Simulation summary

| crystal | space group | functional | result |
|---|---|---|---|
| AmZr2F11 | Ibam | r2SCAN | volume 15.4 Å³/atom |
| Ga2 La2 Pd3 Pt1 | P3m1 | r2SCAN | states at the Fermi level per eV per atom of its element (La 5d) 0.56; states at the Fermi level per eV per atom of its element (La 4f) 0.088; states at the Fermi level per eV per atom of its element (Pd 4d) 0.15; states at the Fermi level per eV per atom of its element (Pt 5d) 0.18; states at the Fermi level per eV per atom of its element (Ga 4s) 0.046; states at the Fermi level per eV per atom of its element (Ga 4p) 0.61 |
| K3Y(PO4)2 | P-3m1 | r2SCAN | mean electron mass 0.51 m_e |
| Cu1 Rh1 Sr1 Zn1 | R3m | r2SCAN | states at the Fermi level per eV per atom of its element (Sr 4d) 0.33; states at the Fermi level per eV per atom of its element (Rh 4d) 0.49; states at the Fermi level per eV per atom of its element (Cu 3d) 0.073; states at the Fermi level per eV per atom of its element (Zn 3d) 0.013 |